Computed values

* AlSb (F-43m) with C on 6.25% of the Sb sites (1.1×10²¹ cm⁻³), periodic array of neutral dopants, at the undoped r2SCAN+rVV10 lattice, no spin-orbit coupling: HSE06 on r²SCAN geometries (remark: not checked against measurements) M_rms·V_cell for dopant scattering of holes (q = 0.72 Å⁻¹, states 0.22 eV from Ev) 150 eV Å³